Computed values

GGA-PBEsol gives Pb-doped Sr3Ti2O7 (Ruddlesden-Popper phase, 4 Sr replaced per 2 formula units) (lowest arrangement found, stress-free, space group P-1, the ideal Ruddlesden-Popper cell's axes a ≤ b) (remark: the same calculation in r2SCAN+rVV10 missed its lab check; functionals give different space groups) a soft-mode frequency along a of 125 cm-1, a soft-mode frequency along b of 103 cm-1, a soft-mode frequency along c of 52 cm-1, a soft-mode share of the ionic permittivity along a of 0.53, a soft-mode share of the ionic permittivity along b of 0.11 and a soft-mode share of the ionic permittivity along c of 0.40. CCSD(T)//PBE0-D3(BJ) gives the gas-phase reaction AlH2(OiPr) → AlH3 + Me2CO (remark: not checked against measurements) a reaction enthalpy at 298 K of 190.1 kJ/mol. PBEsol on HSE06 geometries gives a Si dangling bond (backed by three O) with added SH (charge 0; 3.3 Å into the amorphous SiO2 from the interface; nearest its centre are S at 0.8 Å, H at 1.2 Å and Si at 1.5 Å) in a stack of SiO2 on (001)-oriented Si (remark: atoms' shifts narrowly missed their lab check; one small model of the interface) an initial-state O 1s binding-energy shift caused by the defect (one atom 3.7 Å from the defect's centre) of -0.01 eV, an initial-state Si 2p binding-energy shift caused by the defect (one atom 3.8 Å from the defect's centre) of 0.08 eV, an initial-state O 1s binding-energy shift caused by the defect (one atom 3.9 Å from the defect's centre, the lower in value of 2 sorts there) of 0.03 eV, an initial-state O 1s binding-energy shift caused by the defect (one atom 3.9 Å from the defect's centre, the higher in value of 2 sorts there) of 0.11 eV, an initial-state O 1s binding-energy shift caused by the defect (one atom 4.0 Å from the defect's centre) of 0.02 eV and an initial-state Si 2p binding-energy shift caused by the defect (one atom 4.0 Å from the defect's centre, the lower in value of 2 sorts there) of 0.00 eV. transition-state theory on HSE06-D3(BJ)//r2SCAN+rVV10 gives the reaction O-H* + MoO2Cl2 → O-MoO2Cl* + HCl at a full inhibitor layer of butanethiol (bound by BuSH + OH* → C4H9S* + H2O; 2.7 per nm²) on amorphous TiO2 with 4.1 OH per nm² (1.46 nm² cell, gas at 10 Pa) (remark: not checked against measurements; an unconfirmed saddle; one patch of a glass that a learned potential made; with estimated vibrations) a Arrhenius activation energy of the reaction from the adsorbed state (400 °C) of 0.70 eV, a log10 of the rate constant of the reaction from the adsorbed state in s⁻¹ (400 °C) of 8.0, a log10 of the reverse rate constant in s⁻¹ (400 °C) of 12.7 and a log10 of the reaction probability per collision (400 °C) of 0.0. r2SCAN meta-GGA predicts that substitutional N at the O site in a-InGaZnO with In:Ga:Zn = 5:1:6 (on a fourfold-coordinated O site with Zn neighbors at 1.91, 1.93, 1.94 and 1.98 Å in the defect-free host) (remark: a learned potential made the glass; not checked against measurements, and a related check on crystals missed; one site in one model) has a reaction energy of filling the O vacancy (negative if favourable) (from ½N2, charge 0 when empty and -1 when filled, Fermi level at the conduction band minimum) of 0.90 eV and a reaction energy of filling the O vacancy (negative if favourable) (from ½N2, charge +2 when empty and -1 when filled, Fermi level at the conduction band minimum) of 1.20 eV. r2SCAN ΔSCF predicts that a substitutional B impurity paired with an interstitial O atom in diamond-cubic Ge in Fd-3m (at the measured lattice, charge -1, atom: O with 1 B at 1.37 Å and 1 Ge at 1.79 Å, part of the defect) (remark: such values missed their lab check; one k-point can split like atoms by about 0.3 eV) has a core-level O 1s binding-energy shift (relative to interstitial O at charge 0) of 0.31 eV, an initial-state part of the O 1s shift (relative to interstitial O at charge 0) of 0.05 eV and a final-state (screening) part of the O 1s shift (relative to interstitial O at charge 0) of 0.26 eV. LAK on r2SCAN geometries predicts that an O atom (bonded to 1 In, 2 Ga and 1 Zn; 2.98 Å from the defect) at an O vacancy (charge 0; the missing O was bonded to 1 In, 1 Ga and 1 Zn; nearest metals Ga at 1.5 Å, In at 1.9 Å, Zn at 3.0 Å, Zn at 3.4 Å and Zn at 3.7 Å) in low-density a-InGaZnO4 model with ρ = 5.24 g·cm⁻³ (remark: such values missed their lab check; a learned potential made the glass) has a quadrupole coupling C_Q of ¹⁷O of 3.24 MHz. ωB97X-D3(BJ) predicts that gaseous RuCpCl(CO)⁻ (doublet, anion of: carbonylchloro(cyclopentadienyl)ruthenium) has a shortest Ru-C distance (center to ligand) of 1.816 Å, a longest Ru-C distance (center to ligand) of 2.317 Å, a Ru-Cl distance of 2.379 Å, a C-Ru-Cl angle of 98 degrees, a C-Ru-Cp angle of 131 degrees and a Cl-Ru-Cp angle of 131 degrees.